First-principles data

| formula | space group | theory | result |
|---|---|---|---|
| Mg₃Au₄Al | P4/mmm | r²SCAN | EFG V_zz (Al) 0.46 ×10²¹ V/m²; asymmetry parameter of the electric field gradient at Al 0.00; Al quadrupolar coupling constant C_Q (absolute value) 1.64 MHz; highest ν_NQR(Al) 0.491 MHz |
| ThGeI6 | P-31m | r2SCAN+rVV10 | EFG V_zz (Th) -7.71 ×10²¹ V/m²; asymmetry parameter of the electric field gradient at Th 0.00; Th quadrupolar coupling constant C_Q (absolute value) 580 MHz; highest ν_NQR(Th) 174 MHz; EFG V_zz (Ge) -2.17 ×10²¹ V/m²; asymmetry parameter of the electric field gradient at Ge 0.00 |